{"formula": "AlGaSTe2", "sg": "Cc", "xc": "r2SCAN", "mean Al NN distance [Å]": 2.199}